crystal & space group & system & method & remark & result \\
\hline
amorphous InGaZnO$_{4}$ with a low mass density of 4.75 g cm⁻³ & - & O atom (bonded to 1 In and 2 Zn; 3.29 Å from the defect) at an O vacancy holding two H (charge 0; as two H on metals; the missing O was bonded to 2 In and 1 Ga; nearest metals Ga at 1.9 Å, In at 2.3 Å, In at 2.3 Å, In at 3.5 Å and Zn at 4.0 Å) & LAK on r2SCAN geometries & such values missed their lab check; a learned potential made the glass & ¹⁷O C_Q 2.61 MHz \\
amorphous SiO$_{2}$ with 4.1×10¹⁴ OH/cm² & - & WF6 adsorbed on a full inhibitor layer of acetic acid (bound by AcOH + OH* → C2H3O2* + H2O; 3.4 per nm²), less one molecule per cell,, lateral cell area 1.45 nm², under 10 Pa of gas & transition-state theory on rev-vdW-DF2//r2SCAN+rVV10 & not checked against measurements; one patch of a glass that a learned potential made; the slab has a lower form; with estimated vibrations & log₁₀ of the equilibrium fractional surface coverage of the undissociated molecule at 400 °C, reactions excluded -10.7 \\
monoclinic HfO$_{2}$ & - & Mn$_\text{Hf}$ center, total spin moment of 3 μB in the 0 charge state and 4 μB in the -1 charge state & hybrid DFT (HSE06) & the host also self-traps holes; such energies were too low in their lab check & vertical optical emission energy, defect to valence band, charge -1 before capture 0.72 eV; vertical optical transition energy for hole ionization at q = 0 3.30 eV \\
2×1 reconstruction of the Si$_{0.5}$Ge$_{0.5}$ (100) surface terminated with one hydrogen per dimerized atom & - & reaction Si-H* + SiMe3(NMe2) → Si-NMe2* + SiHMe3 (SiMe3(NMe2) = (dimethylamino)trimethylsilane), lateral cell area 1.22 nm², under 10 Pa of gas & transition-state theory on rev-vdW-DF2//r2SCAN+rVV10 & this method missed its lab check on sticking probabilities; one random arrangement of the alloy; with estimated vibrations & log10 of the rate constant from the adsorbed state in s⁻¹ at 250 °C -1.8 \\
parallel bilayer of boron phosphide on MoS2 in AbA Bc stacking & - & registry given bottom first, anions in caps, strained to a shared lattice constant a & optB86b-vdW & not checked against measurements; sensitive to the choice of valence shells & vdW gap d$_{vdW}$ (atomic plane to atomic plane) 3.272 Å \\
diamond cubic Si & Fd-3m & Au migration by the interstitial mechanism, path: the lowest for long-range travel, charge +1 & DFT (r2SCAN) & - & diffusion barrier 0.18 eV \\
CHOH adsorbed on Ru(10-15) & - & - & rev-vdW-DF2 & - & net adsorbate charge (Bader partitioning of the electron density) -0.25 e; adsorbate-induced work function change, one adsorbate per 1.35 nm² 0.09 eV; harmonic ν$_{max}$ of the adsorbate 3354 cm⁻¹ \\
C2H5SH(ads) on clean Mo(110) & - & not dissociated, surface concentration 0.89E14 cm-2 & vdW-DF2 & at best metastable, as a reacted form is lower in r2SCAN+rVV10 & minimum S-Mo distance between adsorbate S and surface Mo 2.54 Å \\
(0001) face of beta-Si$_{3}$N$_{4}$ carrying 6.0 NH$_{2}$ sites and 6.0 NH sites per nm² & - & band of the antisymmetric Si-N stretch of NH bonded to two Si (one mode per cell) at the reacting site before the step N-H* + Hf(OMe)4 → N-Hf(OMe)3* + MeOH, in-plane cell area of 1.5 nm² & DFT (PBEsol) & such values missed their lab check in r2SCAN+rVV10; less sure, as it couples to atoms that were held & harmonic vibrational wavenumber ν̃ 933 cm⁻¹ \\
Ir(111), with a quarter layer of O in fcc hollows (2×2) & - & I atom (in HfI3; bonded to Hf) of reacted HfI4 (split into HfI3 (on Ir and O) and I (on Ir)), coverage 0.98 per nm² & PBEsol ΔSCF on r2SCAN+rVV10 geometries & its lab check passed, but had no case like this; other products may be lower; a charge-transfer final state, so the main line may lie higher & I 3d5/2 core-electron binding energy (CEBE) from E$_{F}$ on a scale anchored to one measured line 618.87 eV \\
a single Zn adatom on Co(0001) & - & - & r2SCAN+rVV10 & this method missed its lab check on barriers & E$_{a}$ for hopping along the fast-diffusion direction 0.076 eV \\
gas-phase dissociative electron attachment e⁻ + Te(OMe) → Te + OCH3⁻ & - & - & PBE0-D3(BJ)//ωB97X-D3(BJ) & not checked against measurements & thermochemical onset at 0 K 0.65 eV \\